Calculated properties

At the HISS level, a Ga dangling bond (backed by three N) near the interface of SiO2 on the polar faces of GaN (0.7 Å into the GaN from interface 1, the Ga face, (0001), of GaN against SiO2, total charge 0, reaction: among the atoms of Ga-F + H2O, a step that breaks Ga-F, Ga-O and Ga-O and forms Ga-O, Ga-O and Ga-F) (remark: one path at one site in one model; not checked against measurements) shows a reaction energy (negative = exothermic) of -1.50 eV.
According to HISS, the near-interface arsenic dangling bond (backed by two gallium atoms and one aluminum atom) in a stack of Al2O3 on arsenic-terminated GaAs(001) (1.0 Å into the GaAs from interface 2, the lower As-terminated (001) face of GaAs against Al2O3, total charge +1, reaction: among the atoms of As-H, a step that breaks As-H and forms As-H and As-As) (remark: one path at one site in one model; the atom ends bonded to another, not bare; not checked against measurements) has a reaction energy (negative = exothermic) of -0.42 eV.
At the r2SCAN+rVV10 level, a hollow-adsorbed C adatom with one dangling bond and three Si back-bonds near the 4H-SiC/SiO2 interface on polar faces (model 3) (0.5 Å into the amorphous SiO2 from interface 1, the Si face, (0001), of 4H-SiC against SiO2, total charge 0, reaction: C• + H2 → C-H + H) (remark: one path at one site in one model; the reactants have a lower arrangement; the products have a lower arrangement; the same calculation in HSE06 missed its lab check) shows a reaction energy (negative = exothermic) of -0.31 eV.
According to HISS, V_O near the a-Al2O3/a-SiO2 interface (5.2 Å into the amorphous Al2O3 from interface 1, total charge 0, reaction: among the atoms of the O vacancy + H2, a step that breaks Al-O, Al-H, Al-H, Al-O, Al-H and Al-O and forms Al-O, Al-O, Al-O and Al-H) (remark: one path at one site in one model; the products have a lower arrangement; the end differs between HSE06 and r2SCAN; not checked against measurements) has a reaction energy (negative = exothermic) of 0.16 eV.
At the HISS level, an intact Si–O bond close to the SiO2/polar-face Al0.25Ga0.75N interface (1.4 Å into the amorphous SiO2 from interface 2, the N face, (000-1), of Al0.25Ga0.75N against SiO2, total charge 0, reaction: Si-O + H2 → Si-H + H-O) (remark: one path at one site in one model; the bonds that change differ from those named; the reactants have a lower arrangement; the products have a lower arrangement; not checked against measurements) shows a reaction energy (negative = exothermic) of 1.65 eV.
At the r2SCAN meta-GGA level, a vacant O site near the interface of SiO2 on the (001) surface of Si0.75Ge0.25 strained to Si (0.1 Å into the amorphous SiO2 from interface 1, total charge +1, reaction: Si-H-Si → Si-Si + H on a nearby anion) (remark: one path at one site in one model; not checked against measurements) shows a reaction energy (negative = exothermic) of 0.83 eV.